Computed values

Mn5Si3-type Zr5Si3 in P63/mcm, Cu substituting for Si, 1 in 12 / r2SCAN / unit-cell parameter a: 7.988 Å / unit-cell parameter c: 5.590 Å / ⟨d⟩ from the doped site to its 11 NNs: 2.934 Å / relative variation of the volume per atom: 0.063 %
cotunnite PbCl₂(001) surface in No. 62, 19.9 Å film / PET-OMAD-S (machine-learned potential) / E_surf: 0.3 J/m^2
Sc6P2S3O in P-1, Se substituting for P, 1 in 6 / PBEsol / ΔE_sub: 0.1 eV
C3 Hf6 N2 O1(100) surface in No. 12, 20.5 Å film / PBEsol / E_surf: 2.1 J/m^2
La-Pd-Zn-Al compound La₂Pd₃Zn₄Al in No. 115 / vdW-DF3-opt2 / mean density of states in a window of roughly ±0.4 eV centred on E_F: 0.565 states/eV per atom
ordered CdSe₀.₈Te₀.₂(100) surface in No. 82, 4.9 Å film / LDA (remark: doubtful: it includes the strain energy of another functional's geometry) / E_surf: 0.5 J/m^2
Ag4Cu in I4/m / PBEsol / formation energy: 0.1 eV/atom
Pd-Sn compound Pd₅Sn in No. 12, In on the Pd site (site 3 of 3), 1 in 30 / PBEsol / mean density of states in a window of roughly ±0.4 eV centred on E_F: 0.659 states/eV per atom